Computed values

With r2SCAN, we obtain for TiP$_{2}$ [Pnma, orthorhombic] an average on-site force constant of Ti of 222 N/m and an average on-site force constant of P of 157 N/m.
Calculations on Tl$_{2}$MnSnTe$_{4}$ [I$\bar{4}$2m, tetragonal] with r2SCAN+rVV10 and PBEsol+U yield a strongest IR peak position of 165 1/cm, an intensity of the strongest IR band of 466 km/mol, a total IR intensity of 1240 km/mol and an ω$_{LO}$,max of 203 1/cm.
Calculations on Pr4O4Se3 [Amm2] with r2SCAN yield a static dielectric constant of 20.6.
With PBEsol with spin–orbit coupling, we obtain for La2IrPt3Al4 [P-4m2] a λ of 0.54, a Σλ_ν/λ for the three lowest phonon branches (ν = 1–3) of 29 %, a T$_{c}$ of 1.2 K, an anisotropic superconducting transition temperature of 1.2 K, a superconducting transition temperature from the McMillan formula of 1.4 K and a T$_{c}$^AD of 1.4 K.
With r2SCAN, we obtain for orthorhombic LiTiO(PO$_{4}$) a distance between the nearest phosphorus and oxygen atoms of 1.53 angstrom, a distance between the nearest titanium and oxygen atoms of 1.72 angstrom and a distance between the nearest lithium and oxygen atoms of 2.05 angstrom.
Calculations on p-type carriers in La$_{3}$MgAlS$_{7}$ [P6$_{3}$, hexagonal] with r2SCAN with spin–orbit coupling yield a S at carrier concentration 1e+18 cm⁻³ and T = 600 K of 653 uV/K, a S at carrier concentration 1e+19 cm⁻³ and T = 600 K of 455 uV/K, a S at carrier concentration 1e+20 cm⁻³ and T = 600 K of 265 uV/K and a S at carrier concentration 1e+21 cm⁻³ and T = 600 K of 104 uV/K.
With r2SCAN with spin–orbit coupling, we obtain for holes in Ag2CuTaTe4 [P-42m] a (PF/τ)_max (300 K) of 5.7 ×10¹⁰ W/(m K² s), a (PF/τ)_max (600 K) of 18 ×10¹⁰ W/(m K² s) and a (PF/τ)_max (900 K) of 31 ×10¹⁰ W/(m K² s).
Calculations on Na3Mn2SbO6 [C2/m] (at 300 K) with r2SCAN+U yield a phonon frequency below which 50% of the heat is carried for a grain size of 100 nm of 90 1/cm and a phonon frequency below which 90% of the heat is carried for a grain size of 100 nm of 226 1/cm.